DFT results

[r2SCAN+rVV10] amorphous Zr2Al2O7, reaction Zr-O + NH3 → Zr-NH2 + H-O of one molecule with one Zr-O bond, at one 2.17 Å bond picked as typical, with the attacked Zr bonded to 8 O, and the leaving O to 1 Al and 2 Zr at angles of 97° and 112° to the bond, before the molecule comes (remark: a learned potential made the glass): Bader charge on Zr at the site of attack = 2.66 e, QTAIM charge of the leaving O atom = -1.43 e